PBEsol gives rhombohedral ordered In₀.₅Al₀.₅As₀.₂₅P₀.₇₅ (R3m) a computed band gap of 0.9 eV.